LiZr3N4 (space group Pm-3m) / r2SCAN, for the best-conducting or the mean polarisation / lowest plasmon energy for the most conductive or the average polarisation: 1.68 eV
ordered CuSe0.5S0.5 (space group P4/nmm) / r2SCAN, for the best-conducting or the mean polarisation / lowest plasmon energy for the most conductive or the average polarisation: 2.06 eV
Pt3S2 (space group Immm) / r2SCAN+rVV10, for the best-conducting or the mean polarisation (remark: above a zero of ε1 at 1.00 eV that is too damped to count) / lowest plasmon energy for the most conductive or the average polarisation: 20.51 eV
Au3Mg2LaCaTe2 (space group P4/nmm) / r2SCAN, for the best-conducting or the mean polarisation (remark: above a zero of ε1 at 2.71 eV that is too damped to count) / lowest plasmon energy for the most conductive or the average polarisation: 11.41 eV
Zr2Hf2CN3 (space group R-3m) / r2SCAN, for the best-conducting or the mean polarisation (remark: above a zero of ε1 at 2.74 eV that is too damped to count) / lowest plasmon energy for the most conductive or the average polarisation: 16.40 eV
Si2Te3 (space group R-3m) / r2SCAN, for the best-conducting or the mean polarisation (remark: above a zero of ε1 at 1.31 eV that is too damped to count) / lowest plasmon energy for the most conductive or the average polarisation: 17.51 eV
Ga2CoCu5S8 (space group I-4m2), wavelength: 555, thickness: 200 / r2SCAN, for the best-conducting or the mean polarisation (remark: above a zero of ε1 at 1.51 eV that is too damped to count) / lowest plasmon energy for the most conductive or the average polarisation: 18.90 eV
4H(a)-TaSe2 / r2SCAN, for the best-conducting or the mean polarisation / lowest plasmon energy for the most conductive or the average polarisation: 1.04 eV